Simulation summary

According to DFT (PBEsol), the band of the bend of OH bonded to Si (mixed with the Si-O stretch of OH bonded to Si; motion of the slab's own bonds; the 2nd highest in wavenumber of 3 such; one mode per cell) at the reacting site before the step B-O-H* + HfCl4 → B-O-HfCl3* + HCl (earlier: BCl3 binds at O-H and loses Cl as HCl, then H2O replaces the grafted group's Cl with OH, releasing HCl (twice)) on Q³ α-cristobalite SiO<sub>2</sub>(101) surface (4.9 SiOH nm⁻²) (1.6 nm² surface cell) (remark: not checked against measurements; rough, from few k-points) has an in-plane IR intensity per cell (x + y) of 50 km/mol.